Calculated properties

At the r²SCAN+DMFT at 600 K with a fixed double counting, paramagnetic, with an assumed rate for phonons level, tetragonal CoGaMn [#107] shows a paramagnetic-state electrical resistivity at 600 K from dynamical mean-field theory of 164 uOhm cm and a S(600 K) from paramagnetic DMFT of -16 μV K⁻¹. At the r²SCAN level, orthorhombic HoIrSi₂ [#63] shows a V/N of 18 A^3/atom. At the r²SCAN level, MgCdGe2P4 [I-4] shows a maximum directional lattice thermal conductivity at 300 K from the Boltzmann transport equation with r2SCAN of 13.74 W/m·K. According to r²SCAN+U, a monoclinic GdNiO₂(1 0 0) slab [#12] has a valence band maximum below the vacuum level of 3.4 eV.